Calculated properties

Crystal, Space group, System, Functional, Lattice thermal conductivity along the a axis [W/mK], κL along b [W/mK], c-axis lattice thermal conductivity [W/mK]
CdBeTe2, Pna21, at 300 K, r²SCAN+rVV10, 5.3, 6.1, 6.0